Simulation summary

According to PBE, LaCo4B4 in P42/n has a rigidity modulus of 111 GPa and an E of 281 GPa. At the r²SCAN level, MgVReO7 in P21 shows a rigidity modulus of 10.2 GPa and an E of 26 GPa. According to r²SCAN, potassium tetrafluoroscandate (KScF4) in Cmcm, No. 63 has a rigidity modulus of 24 GPa and an E of 61 GPa. At the r²SCAN level, Ni3In2Se2 shandite shows a rigidity modulus of 35 GPa and an E of 91 GPa. At the r²SCAN level, Os2Rh2Ir in R-3m, No. 166 shows a rigidity modulus of 200 GPa and an E of 505 GPa. According to r²SCAN, half-Heusler HfCoBi in F-43m has a rigidity modulus of 73 GPa and an E of 187 GPa. According to r²SCAN, V2SiB2 in Cmmm, No. 65 has a rigidity modulus of 134 GPa and an E of 338 GPa. According to r²SCAN, PdP3 in Im-3 has a rigidity modulus of 58 GPa and an E of 149 GPa. According to r²SCAN, NpNi in Fd-3m, No. 227 has a rigidity modulus of 112.5 GPa and an E of 267 GPa. According to r²SCAN, AcCuSn in P6_3/mmc, No. 194 has a rigidity modulus of 39.2 GPa and an E of 98.2 GPa. According to r²SCAN+rVV10, Rb3Mg4Sb5O18 in C2, No. 5 (non-spin-polarized) has a rigidity modulus of 27.1 GPa and an E of 70.1 GPa. At the r²SCAN level, Mg2Pt2Pb in P4/mbm, No. 127 shows a rigidity modulus of 34 GPa and an E of 92 GPa. According to r²SCAN, Hf2BeAl3 in R-3m has a rigidity modulus of 113.9 GPa and an E of 264 GPa. At the PBE level, Sc4B5C3 in Pmm2 shows a rigidity modulus of 215 GPa and an E of 484 GPa. According to PBE, ZrPt in Cmcm, No. 63 has a rigidity modulus of 54.5 GPa and an E of 147 GPa. According to r²SCAN, Pd2Sn3Sb in P-4m2, No. 115 has a rigidity modulus of 13.1 GPa and an E of 37.6 GPa.